Computed values

When a neutral magnesium vacancy (VMg) in MgCuO₃ in R3̄ (40-atom cell) is calculated with PBE, the total spin moment per cell is 6 μ_B and the largest local magnetic moment (spin contribution) is 0.483 μ_B.